DFT results

1. Sr2Ca4TeSe5 [C2]: r²SCAN+D3(BJ) (remark: doubtful: it includes the strain energy of another functional's geometry) SrCa2Te3–SrCa2Se3 mixing energy (Immm endmembers as reference) 13.80 meV per atom